Calculated properties

[DFT (PBEsol)] monoclinic indium sesquioxide (C2/m): shortest In–neighbor distance in the first coordination shell = 2.063 Å, d_max from In to its first coordination shell = 2.306 Å
[DFT (r2SCAN)] monoclinic Ag₂In (Cm): shortest In–neighbor distance in the first coordination shell = 2.921 Å, d_max from In to its first coordination shell = 3.152 Å
[DFT (PBEsol)] monoclinic ordered Sc₀.₅In₀.₅N (C2/m): shortest In–neighbor distance in the first coordination shell = 2.283 Å, d_max from In to its first coordination shell = 2.359 Å
[PBE+D3(BJ)] AgInCl4 (C2/m): shortest In–neighbor distance in the first coordination shell = 2.477 Å, d_max from In to its first coordination shell = 2.607 Å
[DFT (PBEsol)] monoclinic Ag₃In₄Sn (Pm): shortest In–neighbor distance in the first coordination shell = 2.783 Å, d_max from In to its first coordination shell = 3.799 Å
[DFT (PBE)] monoclinic As₂In₄NP (Cm): shortest In–neighbor distance in the first coordination shell = 2.198 Å, d_max from In to its first coordination shell = 2.747 Å
[DFT (PBE)] monoclinic ordered Sc₀.₂₅Al₀.₂₅In₀.₅N (P2/m): shortest In–neighbor distance in the first coordination shell = 2.280 Å, d_max from In to its first coordination shell = 2.368 Å
[DFT (PBEsol)] monoclinic ordered InP₀.₅As₀.₅ (Pm): shortest In–neighbor distance in the first coordination shell = 2.549 Å, d_max from In to its first coordination shell = 2.636 Å
[DFT (LDA)] monoclinic AlAs₂In₂P (Cm): shortest In–neighbor distance in the first coordination shell = 2.529 Å, d_max from In to its first coordination shell = 2.613 Å
[DFT (PBEsol)] monoclinic ordered In₀.₂Ga₀.₄Al₀.₄N (Cm): shortest In–neighbor distance in the first coordination shell = 2.120 Å, d_max from In to its first coordination shell = 2.141 Å
[DFT (r2SCAN)] In2AlAs3 (Pm): shortest In–neighbor distance in the first coordination shell = 2.595 Å, d_max from In to its first coordination shell = 2.652 Å